crystal & case & method & remark & result \\
\hline
β-Si3N4(0001) surface with 6.0 NH2 and 6.0 NH groups per nm² & etch step (*N)Si(OH)3 + H2O(g) → *NH + Si(OH)4(g) (H2O breaking the last Si-N back bond; once the site has reacted with 2 H2O), A = 1.50 nm² per surface cell & rev-vdW-DF2//r2SCAN+rVV10 & not checked against measurements & adsorption energy before reaction (negative if bound) -0.51 eV; reaction energy (from the separated reactants to the separated products) -0.08 eV; reaction energy (from the separated reactants to the adsorbed products, before desorption) -1.20 eV; desorption energy of the gaseous product 1.12 eV \\
bare Si(100), with buckled dimers (p(2×2)) & reaction ZrCl4 → ZrCl3* + Cl* (dissociative adsorption), lateral cell size 1.18 nm² & r2SCAN+rVV10 & not checked against measurements & adsorption energy before reaction (negative if bound) -1.76 eV; reaction energy (from the separated reactants to the product) -1.71 eV; reaction energy (from the separated reactants to the product, at the best site found) -2.39 eV \\